Calculated properties

We ran DFT (r2SCAN) on the (100) surface of RuB2 (Pmmn) (14.2 Å film) and found that its vacuum work function is 5.04 eV.
We ran DFT-PBEsol on a K2Au3(100) slab (Immm, #71) (slab thickness = 4.8 Å) and found that its vacuum work function is 3.51 eV.